| Formula | Symmetry | System | Functional | Result |
|---|---|---|---|---|
| Ca2HfOS3 | Pnnm | no spin | r²SCAN | ρ 3.99 g/cm3; E_coh 5.58 eV/atom |
| NiSn2Te3 | P-3m1 | - | r²SCAN+rVV10 | maximum on-site magnetic moment 1.05 μB; saturation magnetic polarisation Js 0.00 T; abs(P(EF)) 0.00 %; energetic preference for ferromagnetism over the lowest-lying alternative ordering -55 meV per magnetic atom |
| BaZnSb2Te5 | Cmcm | - | HSEsol | computed energy band gap 0.87 eV |
| ScInSe3 | I41/amd | - | r²SCAN+rVV10 | ρ 4.99 g/cm3; energy above the lowest-energy combination of other phases 37 meV atom⁻¹; E_coh 4.28 eV/atom |
| TeSe2 | P-3m1 | - | r²SCAN+D4 | bulk modulus B0 28 GPa |
| CeThO4 | I41/amd | - | r²SCAN | V/N 14.0 Å^3/atom |
| Cr6CN3 | R3 | double counting: fixed, bands: r2scan, kelvin: 600 | r²SCAN+DMFT at 600 K with a fixed double counting, paramagnetic | gap in the paramagnetic DMFT spectral function 0.0 eV; maximum single-axis long-lived local moment of the paramagnetic phase from DMFT 0.55 μB; largest DMFT instantaneous local moment m_inst along the spin quantisation axis 2.06 μB |
| Zr2TiNbSb2 | Immm | - | r²SCAN | magnetic moment 0.00 μ_B/atom |
| BaZr(BO3)2 | R-3c | - | r²SCAN+rVV10 | bulk modulus B0 102 GPa |
| (312)-oriented Mn4WN5 surface | I-4 | - | r²SCAN | surface energy σ 1.64 J m⁻² |
| GaHfF7 | Cmme | - | r²SCAN+rVV10 | V/N 11.6 Å^3/atom |
| Ni2MoSe5 | C2/m | - | r²SCAN+rVV10 | maximum on-site magnetic moment 0.62 μB; saturation magnetic polarisation Js 0.00 T; abs(P(EF)) 0.00 %; energetic preference for ferromagnetism over the lowest-lying alternative ordering -11 meV per magnetic atom |
| WAl2As4 | Pmn21 | - | r²SCAN+rVV10 | ρ 6.02 g/cm3; E_coh 4.33 eV/atom; D(EF) 0.015 per eV per atom |
| (0001)-oriented Zr2Nb3Fe7 surface | P-3m1 | - | GGA-PBEsol | surface energy σ 2.79 J m⁻² |
| CuB2O4 | P42/mnm | - | r²SCAN+U | maximum on-site magnetic moment 0.68 μB; saturation magnetic polarisation Js 0.00 T; energetic preference for ferromagnetism over the lowest-lying alternative ordering -1 meV per magnetic atom |
| SiSe3 | P21 | - | r²SCAN+rVV10 | computed lowest direct bandgap 1.89 eV |